Formula, Space group, Method, Computed electronic band gap [eV]
tetragonal Ge2Si, I-4m2, vdW-DF2, 0.43